First-principles data

Crystal	Theory	Remark	Result
P2/c YTaO$_4$(001) covered by P4/mmm CoPt(001)	r2SCAN+rVV10 with HSE06 band edges	this method failed a lab check: a barrier's change between two metals on one substrate	φ$_{Bn}$ 1.37 eV; φ$_{Bp}$ 4.27 eV
Ga0.25In0.75P/InP on a (110) Ga0.25In0.75P substrate	HSE06 with spin–orbit coupling	-	barrier height for electrons going from Ga0.25In0.75P to InP -0.0204 eV; barrier height for holes going from Ga0.25In0.75P to InP -0.113 eV; calculated band gap of Ga0.25In0.75P 1.56 eV; calculated band gap of InP 1.43 eV
ZnSe$_{0.875}$S$_{0.125}$/ZnSe$_{0.75}$S$_{0.25}$ on a (001) ZnS$_{0.875}$Se$_{0.125}$ substrate	HSE06 with spin–orbit coupling	-	barrier height for electrons going from ZnSe0.875S0.125 to ZnSe0.75S0.25 0.0147 eV; barrier height for holes going from ZnSe0.875S0.125 to ZnSe0.75S0.25 0.0904 eV; calculated band gap of ZnSe0.875S0.125 2.41 eV; calculated band gap of ZnSe0.75S0.25 2.51 eV
film of R$\bar{3}$c TeO$_3$(01$\bar{1}$2) on R$\bar{3}$ MgPdF$_6$(01$\bar{1}$2)	r2SCAN+rVV10	-	ideal work of separation 2.24 J/m²; shortest nearest-neighbor distance across the interface 1.92 Å; interfacial dipole 0.296 eV
(Li,Dy)O$_x$-inserted amorphous SiO$_2$/HfO$_2$ (inserted cations: 75% Li, 25% Dy)	DFT (r2SCAN)	a learned potential made the glass	ΔV$_{th}$ -0.707 V; thickness added by the inserted layer 1.31 Å; excess energy per cation over the crystalline oxide -0.531 eV
film of R$\bar{3}$m RbLaO$_2$(0001) on F$\bar{4}$3m BAs(111)A, coincidence cell 3	r2SCAN+rVV10	-	ideal work of separation 0.248 J/m²; shortest nearest-neighbor distance across the interface 3.45 Å; interfacial dipole -2.72 eV
CuAu(101)/orthorhombic perovskite-type LaScO$_3$(100) interface	r2SCAN+rVV10	this method failed a lab check: a work of adhesion's change between two substrates	ideal work of separation 1.06 J/m²; W$_{adh}$ (upper limit 2 × metal surface energy) 1.06 J/m²; contact angle (CA) 104 deg
F$\bar{4}$3m HoAuSn(110) covered by P6/mmm HfB$_2$(0001)	r2SCAN+rVV10 with HSE06 band edges	this method failed a lab check: a barrier's change between two metals on one substrate; 4f levels left out	φ$_{Bn}$ 0.0695 eV; φ$_{Bp}$ -0.0293 eV